Calculated properties

* rosiaite-type strontium metaantimonate: r2SCAN meta-GGA mean on site force constant (Sr) 97 N/m, mean on site force constant (Sb) 607 N/m, mean on site force constant (O) 235 N/m